When NbMoSe$_4$ (#187) is calculated with LAK, the electronic density of states near the Fermi level (within about 0.2 eV) is 0.435 states/eV per atom.

When GeBi$_2$Se$_2$Te$_2$ (#160) is calculated with PET-MAD-S 1.6 (machine-learned potential), the mean atomic volume is 28.9 Å^3/atom.

We ran r2SCAN on B2 CoAl (Pm-3m) (on the lattice of CoFe) and found that its electronic density of states near the Fermi level (within about 0.2 eV) is 0.389 states/eV per atom, its average Fermi velocity is 3.376 10⁵ m/s, its Hill shear modulus is 109.5 GPa, its VRH Young's modulus is 273.4 GPa, its C11 is 267.4 GPa and its C12 is 138.0 GPa. In the lab, unstrained CoAl (B2, Pm-3m) shows a Young's modulus of 294 GPa.

We ran AM05 on wurtzite cadmium(II) selenide (#186) and found that its lowest Γ-point phonon frequency excluding acoustic modes (imaginary reported as negative) is 33.68 1/cm.

When B2 CoFe (Pm-3m) is calculated with PET-OMat-S (machine-learned potential) (remark: without LO-TO splitting), the highest optical phonon frequency at Γ is 239 1/cm.

We ran PBE on LiPt4Au2Cd (Pmmm) (+2.4% biaxial strain in the (001) plane) (remark: doubtful) and found that its E$_{strained}$ − E$_{unstrained}$ is 9.389 meV/atom.

When CdMgTe$_2$ (#156) ((0001) plane strained biaxially by +1.5%, remaining dimensions unchanged) is calculated with r2SCAN, the conduction-band effective mass is 0.14 m0.

When gamma-titanium monoaluminide is calculated with PBE, the electronic density of states near the Fermi level (within about 0.2 eV) is 0.897 states/eV per atom and the average Fermi velocity is 3.691 10⁵ m/s.